Task: estimate the r2SCAN result for ordered SiTe0.5S1.5 in C2.
Answer: density 3.017 g/cm³, mean distance to the nearest neighbour 2.203 Å, lattice constant a 10.38 Å, lattice constant b 5.683 Å, lattice constant c 6.058 Å and β of the conventional cell 120.4 °

Task: estimate the r2SCAN result for Zn2GeO4 in I-42d.
Answer: lowest optical phonon at the zone centre (negative if imaginary) 90.87 cm⁻¹, mean lattice thermal conductivity at 300 K 9.944 W/(m K), lattice thermal conductivity across the c axis at 300 K 9.570 W/(m K), lattice thermal conductivity along the c axis at 300 K 10.69 W/(m K) and mean lattice thermal conductivity at 300 K with a single isotope of each element 10.17 W/(m K)

Q: What does PET-OMAD-S (machine-learned potential) give for Lu5ScWO12 in P1?
A: The bulk modulus is 121 GPa.

Q: What does HSE06 give for YHOSe in P21/m?
A: The theoretical band gap is 3.07 eV.